First-principles data

When S substituting for Ti at the (011) twin boundary in C54 TiSi2 (0.88 solute atoms per nm², with a the shortest axis and c the longest) is calculated with r2SCAN (remark: not checked against measurements), the segregation energy at the most favorable site relative to the corresponding bulk TiSi₂ site, negative if segregating is -0.67 eV.